{"formula": "monoclinic HfO2", "sg": "P21/c", "case": "W on Hf's site, net spin 2 μB at charge 0 and 3 μB at charge -1", "xc": "DD-r²SCAN", "offset ΔQ of the potential energy curve minima for charge states 0 and -1 [amu^½ Å]": 3.72, "largest single-atom relaxation between charge states 0 and -1 [Å]": 0.33}